Computed values

α-quartz SiO2, Sn-on-Si substitution adjacent to an O monovacancy, N↑ − N↓ equivalent to 0 μB at q = +2 and 1 μB at q = +1 by HISS (remark: it has rearranged away from the named sites; one charge is never the lowest (negative U); an unsure charge correction) -> configuration coordinate displacement ΔQ for the +2/+1 transition 16.44 amu^½ Å, maximum atomic displacement between charge states +2 and +1 1.45 Å
reaction Ru(C6H6)(chd)* → Ru(chd)* + C6H6* on Ru(0001) precovered with 1.3 chd per nm², 1.59 nm² cell, chd: 1,3-cyclohexadiene by harmonic transition-state theory on r²SCAN+rVV10//rev-vdW-DF2 (remark: the same calculation in rev-vdW-DF2 missed its lab check on clean surfaces' barriers; the search may have missed a lower arrangement of the layer; the path may rise further; only an estimate, as no saddle converged; may be too fast, as any rise to the separated fragments isn't counted) -> log₁₀ of the forward rate constant kf (s⁻¹) at 200 °C 4.4, log₁₀ of the forward rate constant kf (s⁻¹) at 300 °C 5.8, log₁₀ of the forward rate constant kf (s⁻¹) at 400 °C 6.9
O vacancy plus 2 extra H atoms near the interface between (001)-oriented bixbyite In2O3 and an amorphous Al2O3 overlayer, in the amorphous Al2O3, 5.2 Å away from interface 1 by TASK (remark: one site in one model; shallow levels aren't counted; the passivant doesn't stay bonded at the defect; includes a wider rearrangement of the stack) -> stable charge state with the Fermi level at the valence band maximum of bixbyite In2O3 4 e, most stable charge state for EF at the bixbyite In2O3 CBM 2 e
single Re adatom on clean α-Al2O3(0001), unreacted with the surface by DFT (PBEsol) (remark: the same calculation in r2SCAN+rVV10 missed its lab check) -> adsorption energy relative to the isolated gas-phase atom (positive = exothermic) 1.48 eV
monoclinic HfO2 (P2_1/c), C in an interstitial position, charge +1, spin 1/2, about C1 symmetry, nucleus: O with 1 C at 1.42 Å and 3 Hf at 2.17 to 2.38 Å, 1.42 Å from the atom with the most spin by hybrid DFT (HSE06) -> local p-channel spin population (PAW-sphere projection) 0.056 electrons
an isolated pair of neutral Sr and Cs atoms, lowest electronic state found, spin-unrestricted by scalar-relativistic MP2 (remark: unlike r2SCAN's) -> Nα − Nβ at R = 1.5 Å 1
the intermediate in the aqueous cleavage of the Si-C bond of Si(OH)3-C≡CH (a cluster model of a low-k film, as made or after a plasma) by water, 3 further explicit waters, in pure water, associative path; at this point: adduct by ωB97M-V/SMD//B3LYP-D4 -> Wiberg bond order (WBO) of the silicon–carbon bond to the leaving group 0.65, IAO-derived charge of the silicon center 1.76 e, IAO charge on the leaving C -0.45 e
Mo (Im-3m), [0-11]-oriented step edge, as found on vicinal surfaces inclined toward (100), on the (211) face, obtained from the unreconstructed stepped (411) surface with single-layer steps and 4.5 Å terraces by RPBE on rescaled PBEsol geometries (remark: the same calculation in r2SCAN+rVV10 missed its lab check; depends on the convention for the terraces' area, here their perpendicular projection) -> energy to form one repeat length of step edge 363 meV, step line energy 80.8 meV/Å
amorphous indium-zinc oxide (1:3 In:Zn), O atom (bonded to 1 In and 3 Zn; 3.24 Å from the defect) at an O vacancy (charge 0; the missing O was bonded to 1 In and 3 Zn; nearest metals Zn at 1.8 Å, Zn at 1.8 Å, Zn at 1.8 Å, In at 2.2 Å and Zn at 3.1 Å) by LAK on r²SCAN geometries (remark: such values missed their lab check; a learned potential made the glass; includes a lasting rearrangement of the glass) -> electric quadrupole coupling constant C_Q of the O-17 nucleus 1.59 MHz
diamond cubic Si, substitutional Zn, charge -1, spin 1/2, about Cs symmetry, nucleus: Si with 4 Si at 2.35 to 2.36 Å, 3.8 Å from the atom with the most spin by DD-PBE0 on HSE06 geometries -> spin-up minus spin-down electron count in the atom's Voronoi cell 0.029 electrons
molecular H2 interstitial defect in a-InGaZnO4 cooled at a rate of 3 K ps⁻¹, averaged over sites lining the voids by HSE06 + transition-state theory with r²SCAN prefactors (remark: a learned potential made the glass; not checked against measurements) -> log10 of the lowest-barrier hop rate per second, H2 → H on metal + hydroxyl, charge 0, 100 °C 4.8, log10 of the lowest-barrier hop rate per second, H2 → H on metal + hydroxyl, charge 0, 250 °C 6.9, log10 of the lowest-barrier hop rate per second, H2 → H on metal + hydroxyl, charge 0, 400 °C 8.1
gas-phase reaction e + Ru(C4H6)(CO) → CO⁺ + Ru(C4H6) + 2e, ligand: butadiene by r²SCAN-D4//ωB97X-D3(BJ) (remark: not checked against measurements) -> minimum energy thermochemically required for the reaction at 0 K 16.49 eV
adsorbate-free Rh(111), O atom (bonded to H and C) of intact adsorbed HCOOH, adsorbed at a surface density of 1.01 × 10¹⁴ per cm² by RPBE ΔSCF on r²SCAN+rVV10 geometries (remark: not checked against measurements; at best metastable, as a reacted form is lower) -> XPS chemical shift of O 1s vs. O bonded to H and C in the free HCOOH molecule, corrected by adding the adsorbate-free surface's work function -2.54 eV
gas-phase dissociation ZrF4(NHMe2) → ZrF4 + HNMe2 by ωB97M-V//ωB97X-D3(BJ) (remark: not checked against measurements) -> energy required to break the bond at T = 0 K 1.14 eV
beta-Si3N4, Rh in an interstitial position, net charge -1 e by DFT (r2SCAN) -> N Bader charge averaged over 2 atoms located 2.4 Å from the center of the defect -2.29 e, atoms-in-molecules (AIM) charge of one silicon atom 2.5 Å from the defect's center 2.95 e, atoms-in-molecules (AIM) charge of one nitrogen atom 2.5 Å from the defect's center -2.31 e, atoms-in-molecules (AIM) charge of one silicon atom 2.6 Å from the defect's center 2.99 e, atoms-in-molecules (AIM) charge of one silicon atom 2.7 Å from the defect's center 3.03 e, N Bader charge averaged over 4 atoms located 2.9 Å from the center of the defect -2.31 e
IrCp(CO)2 adsorbed on Ir(111) by r²SCAN+rVV10//rev-vdW-DF2 (remark: the same calculation in rev-vdW-DF2 missed its lab check on binding energies) -> harmonic-oscillator adsorption free energy at 10 Pa, 200 °C -2.61 eV, harmonic-oscillator adsorption free energy at 10 Pa, 300 °C -2.30 eV, harmonic-oscillator adsorption free energy at 10 Pa, 400 °C -1.99 eV
gas-phase ion-pair formation e⁻ + Si(NC4H8) → Si⁻ + NC4H8⁺ (rearranged) + e⁻, ligand: pyrrolidino by B2GP-PLYP-D3(BJ)//ωB97X-D3(BJ) (remark: not checked against measurements) -> minimum energy thermochemically required for the reaction at 0 K 7.82 eV
Sc4Ru7Ge6 (Im-3m), after r2SCAN structural relaxation by DFT (r2SCAN) -> resistivity–mean free path product, constant-λ approximation 24.4 ×10⁻¹⁶ Ω m²
gas-phase fragmentation of Ni(NH3) into atomic nickel and NH3 by r²SCAN-D4//ωB97X-D3(BJ) (remark: not checked against measurements; a ground state's spin is unsure; an electronic state is unsure) -> energy required to break the bond at T = 0 K 0.69 eV
H_i near the a-Al2O3/a-In3GaZn2O8 interface, z = 3.2 Å into a-Al2O3 (z = 0 at interface 1), nearest bonded atoms 1 O at q = +1 and 3 Al at q = -1 by hybrid DFT (HSE06) (remark: one site in one model; one charge is only metastable; this method missed its lab check; includes rebonding) -> configuration coordinate displacement ΔQ for the +1/-1 transition 10.5 amu^½ Å
wurtzite AlN with Mg on 12.5% of the cation sites and compensating vacancies on 4.17% of the N sites, stress-free, one quasi-random Al42Mg6N46 cell by hybrid DFT (HSE06) (remark: this method missed its lab check) -> computed band gap (counting any defect levels) 2.02 eV
zincblende SiGe, Si interstitial, an ordered alloy, charge -1, spin 1/2, about C1 symmetry, nucleus: Si with 1 Si at 2.35 Å and 3 Ge at 2.41 Å, 4.34 Å from the atom with the most spin by hybrid DFT (HSE06) (remark: the state is in doubt; probably depends on the cell's size) -> spin-up minus spin-down electron count in the atom's Voronoi cell 0.036 electrons, net s-electron spin within the atom's projector augmented-wave sphere 0.012 electrons, local p-channel spin population (PAW-sphere projection) 0.008 electrons, d-orbital spin population in the atom's PAW sphere 0.001 electrons
an extra Al atom in organosilicate glass (SiCOH) with CH2 as a quarter of its bridges, mean over cells' lowest sites by DFT (r2SCAN) (remark: not checked against measurements; the glass is a bond-switching model) -> transition level ε(3+/+) measured from the VBM 0.23 eV, transition level ε(+/0) measured from the VBM 3.87 eV
gas-phase dissociative electron attachment e⁻ + AlH2(OMe) → AlH2⁻ + OCH3 by ωB97M-V//ωB97X-D3(BJ) (remark: not checked against measurements) -> minimum energy thermochemically required for the reaction at 0 K 3.85 eV